[LDA] In₄NSb₃ (P4̄m2): density of states N(E) averaged over approximately EF ± 0.4 eV = 0.224 states/eV per atom